formula  case  method  remark  ΔE$_B$(O 1s, initial state) with respect to the pristine-film O average [eV]  O 1s binding energy shift without final-state effects, relative to the same atom in the absence of the defect [eV]
amorphous Ga-Zn oxide (Ga:Zn = 5:1)  O atom (bonded to 4 Ga; 2.84 Å from the defect) at an O vacancy (charge +2; the missing O was bonded to 3 Ga; nearest metals Ga at 1.7 Å, Ga at 2.4 Å, Ga at 2.7 Å, Ga at 2.9 Å and Ga at 3.2 Å)  DFT (r2SCAN)  not checked against measurements; a learned potential made the glass; without the cell's charged background, about 0.2 eV higher per unit of positive charge; with the core hole its sign may differ  0.40  0.44
amorphous GaZnO_x (Ga/Zn = 1/2)  O atom (bonded to 2 Ga and 1 Zn; 3.08 Å from the defect) at an O vacancy holding one H (charge -1; as H on metal; the missing O was bonded to 1 Ga and 2 Zn; nearest metals Zn at 1.5 Å, Ga at 1.6 Å, Zn at 1.9 Å, Ga at 3.2 Å and Zn at 3.2 Å)  DFT (r2SCAN)  not checked against measurements; a learned potential made the glass; metals trap two of the electrons, and in HSE06 such forms are almost never as stable as charge +1; without the cell's charged background, about 0.2 eV higher per unit of positive charge; with the core hole its sign may differ  -0.18  -0.25